Simulation summary

Q: What does PBEsol give for Pb6SSe3Te2 (Pmm2)?
A: The energy of formation is -0.46 eV per atom.

Q: What does MACE-MPA-0 (machine-learned potential) give for Sr2LaRuO6 (R-3, #148) (remark: not the ground state)?
A: The energy of formation is -2.52 eV per atom.

Q: What does rMS-RPBEl give for Mg3CdO4 (P3m1)?
A: The energy of formation is -2.06 eV per atom.

Task: estimate the SevenNet-0 (machine-learned potential) result for HfPdGe2 (P4/mmm).
Answer: energy of formation -0.56 eV per atom

Task: estimate the r2SCAN result for HfSn2GeO8 (Cmmm, #65).
Answer: energy of formation -2.34 eV per atom

Task: estimate the r2SCAN+SOC result for AuCu5Al2 (I4/mmm, #139).
Answer: energy of formation -0.19 eV per atom

Q: What does PBEsol give for ordered Sn0.625Si0.375 (P-43m, #215)?
A: The energy of formation is 0.13 eV per atom.

Task: estimate the r2SCAN+D3(BJ) result for In2B3P4As (R3m, #160).
Answer: energy of formation 0.04 eV per atom